## rearranged form of amorphous HfO2 with F, after replacing 2.5 O per nm² by 2 F each, reaction O(surface) + 2 HF(g) → 2 F(surface) + H2O(g), 1.20 nm² cell
rev-vdW-DF2//r2SCAN+rVV10 results
remark: not checked against measurements; a rebuilt layer, which a real surface needn't reach; one patch of a glass that a learned potential made; the slab may be too thin
average ΔE of reaction over the coverage range from zero to the present coverage: -1.47 eV
average reaction energy from 1.7 per nm² to this coverage: -1.72 eV

## gaseous Al(OH)3, name: trihydroxoaluminium
ωB97X-D3(BJ) results
Al(center)–O(ligand) distance: 1.693 Å
angle between two Al–O bonds: 120 deg